{"compound": "BiSbTe3", "space_group": "#160", "system": "H interstitial (H_i)", "method": "DD-RSH-CAM", "E(0/1+) - E_VBM [eV]": 0.50, "E_CBM - E(0/1+) [eV]": 0.00}